{"compound": "YIF8", "space_group": "P2_1", "method": "r2SCAN+rVV10", "computed least direct gap [eV]": 4.62}
{"compound": "MgNiO2", "space_group": "Pnnm", "method": "r2SCAN+U", "energy above competing phases [meV/atom]": 107}